Simulation summary

Within GGA-PBEsol, a (110)-oriented surface of BiCaS$_{2}$Br [C2/m, #12] (7.7 Å film) is found to have a surface energy of 0.42 J/m².
A (10-10)-oriented surface of ordered Pb$_{2}$CdSe$_{2.5}$Te$_{0.5}$ [P-3m1, #164] (3.7 Å film) was studied in PET-OMAD-S (machine-learned potential), where its surface energy equals 0.41 J/m².
Within GGA-PBEsol, the (0001) surface of CrCo3 [P63/mmc] (5.9 Å film) (remark: doubtful) is found to have a surface energy of 2.87 J/m².
Within GGA-PBEsol, the (010) surface of Y3Pt2PdIn2Sn [Amm2] (19.9 Å film) is found to have a surface energy of 1.60 J/m².
Within r²SCAN, a (010)-oriented surface of ordered Mg$_{0.2}$Cd$_{0.2}$Zn$_{0.6}$Te [Imm2, #44] (8.8 Å film) is found to have a surface energy of 0.31 J/m².
Within HSE06, the (010) surface of TiMo2NbC4 [C2/m] (4.6 Å film) (remark: doubtful: it includes the strain energy of another functional's geometry) is found to have a surface energy of 3.22 J/m².
A (10-10)-oriented surface of Al$_{2}$AgCo [P-3m1, #164] (9.8 Å film) was studied in GAM (remark: doubtful: it includes the strain energy of another functional's geometry), where its surface energy equals 1.66 J/m².
Within HSE12s, a (11-20)-oriented surface of Al$_{5}$NiCo$_{2}$Ru$_{2}$ [R-3m, #166] (8.2 Å film) (remark: doubtful: it includes the strain energy of another functional's geometry) is found to have a surface energy of 2.52 J/m².
A (100)-oriented surface of MoTi$_{4}$HfN$_{6}$ [C2/m, #12] (9.1 Å film) was studied in r²SCAN, where its surface energy equals 2.62 J/m².
Within r2SCAN+SOC, a (010)-oriented surface of Au$_{5}$Pd$_{4}$ [Immm, #71] (8.5 Å film) (remark: doubtful: it includes the strain energy of another functional's geometry) is found to have a surface energy of 1.61 J/m².
A (11-20)-oriented surface of delafossite CuScO$_{2}$ [R-3m, #166] (6.4 Å film) was studied in LDA (remark: doubtful: it includes the strain energy of another functional's geometry), where its surface energy equals 1.30 J/m².
The (100) surface of V8Ir [I4/mmm] (8.9 Å film) was studied in PET-OMAD-S (machine-learned potential), where its surface energy equals 3.05 J/m².
A (11-20)-oriented surface of OsRuSrO$_{6}$ [P312, #149] (5.3 Å film) was studied in mBEEF (remark: doubtful: it includes the strain energy of another functional's geometry), where its surface energy equals 0.67 J/m².
Within GGA-PBEsol, a (110)-oriented surface of FeMoV$_{2}$ [Fm-3m, #225] (8.3 Å film) is found to have a surface energy of 3.12 J/m².
A (110)-oriented surface of CuRu$_{2}$Sc$_{3}$ [P4/mmm, #123] (4.5 Å film) was studied in vdW-DF-C09 (remark: doubtful: it includes the strain energy of another functional's geometry), where its surface energy equals 2.09 J/m².
A (100)-oriented surface of AlScGe [Cmcm, #63] (3.9 Å film) was studied in mBEEF (remark: doubtful: it includes the strain energy of another functional's geometry), where its surface energy equals 1.30 J/m².
Within GGA-PBEsol, a (11-20)-oriented surface of ordered Mg$_{0.25}$Zn$_{0.75}$Te [P3m1, #156] (4.3 Å film) is found to have a surface energy of 0.27 J/m².
A (0001)-oriented surface of Cr$_{3}$N$_{2}$ [R-3c, #167] (7.1 Å film) was studied in HSE06 (remark: doubtful: it includes the strain energy of another functional's geometry), where its surface energy equals 2.05 J/m².
Within r2SCAN+rVV10, the (010) surface of Nb2Ni2GeSi [Pmc21] (14.2 Å film) is found to have a surface energy of 2.75 J/m².
Within r²SCAN, a (001)-oriented surface of VNb$_{2}$C$_{2}$ [C2/m, #12] (16.5 Å film) is found to have a surface energy of 2.74 J/m².
The (100) surface of PuOCl [P4/nmm] (9.8 Å film) was studied in GGA-PBEsol, where its surface energy equals 0.77 J/m².
Within HISS, a (110)-oriented surface of Zn$_{4}$AuPt$_{3}$ [P4/mmm, #123] (8.1 Å film) (remark: doubtful: it includes the strain energy of another functional's geometry) is found to have a surface energy of 1.62 J/m².
A (001)-oriented surface of ZnAgNiLa$_{2}$ [P2$_{1}$/m, #11] (13.8 Å film) was studied in SG4 (remark: doubtful: it includes the strain energy of another functional's geometry), where its surface energy equals 0.83 J/m².
Within GGA-PBEsol, a (11-20)-oriented surface of Y$_{2}$Mg$_{4}$Ca$_{3}$ [P-3m1, #164] (11.0 Å film) is found to have a surface energy of 0.77 J/m².
A (010)-oriented surface of Si$_{4}$C$_{3}$Ge [Pmn2$_{1}$, #31] (11.5 Å film) was studied in HSE06 (remark: doubtful: it includes the strain energy of another functional's geometry), where its surface energy equals 1.31 J/m².
Within r2SCAN+D3(BJ), the (110) surface of BaAsF [Cmcm] (8.5 Å film) (remark: doubtful: it includes the strain energy of another functional's geometry) is found to have a surface energy of 0.77 J/m².
Within EAM (force field), a (11-20)-oriented surface of Al$_{3}$Cu$_{2}$Ni$_{2}$ [R3m, #160] (5.4 Å film) is found to have a surface energy of 1.42 J/m².
The (100) surface of perovskite SrHfS3 [Pnma] (10.6 Å film) was studied in HSE06, where its surface energy equals 0.61 J/m².
Within HISS, a (110)-oriented surface of NiCo$_{2}$Fe$_{3}$ [P4mm, #99] (5.2 Å film) (remark: doubtful: it includes the strain energy of another functional's geometry) is found to have a surface energy of 1.35 J/m².
Within HSE06, the (0001) surface of In8GaSn6 [R-3] (12.7 Å film) (remark: doubtful: it includes the strain energy of another functional's geometry) is found to have a surface energy of 0.33 J/m².
Within HSE06, a (010)-oriented surface of Pt$_{2}$GeSi$_{2}$ [P2$_{1}$/m, #11] (5.4 Å film) (remark: doubtful: it includes the strain energy of another functional's geometry) is found to have a surface energy of 1.35 J/m².
The (001) surface of YZn3 [Pnma] (14.9 Å film) was studied in PET-OMAD-S (machine-learned potential), where its surface energy equals 1.14 J/m².